First-principles data

Crystal; Space group; Theory; Remark; Result; experiment
Ta2O3Cl4; C2/m, monoclinic; r2SCAN; -; high-frequency relative permittivity 3.78; -
chalcopyrite CdSiAs2; I-42d, tetragonal; r2SCAN; -; density 5.04 g/cm³; density 5.117 g/cm³ (chalcopyrite, X-ray)
ScOF; Pmmn, orthorhombic; r²SCAN+rVV10; without LO-TO splitting; highest phonon wavenumber at q = 0 (without LO–TO splitting) 626 1/cm; -
α-PbO2-type SnO2; Pbcn, orthorhombic; r2SCAN; -; formation energy per atom -1.85 eV per atom; SnO2 (tetragonal, P42/mnm): formation enthalpy -577.63 kJ/mol (298 K)
BaHfN2; P4/nmm; r2SCAN; -; mean atomic volume 17.9 Å³ per atom; -
ordered AgTe1.25Se0.75; P-3m1, trigonal; r²SCAN+rVV10; -; computed E_g 0.00 eV; -
BaB2C2; I4/mcm, tetragonal; r2SCAN; -; "density 4.57 g/cm³; formation energy ΔE_cp relative to the most competing phases 28 meV atom⁻¹; E_coh 6.23 eV per atom"; -
BaBiCuS3; Cmcm, orthorhombic; r2SCAN; -; formation energy per atom -1.09 eV per atom; -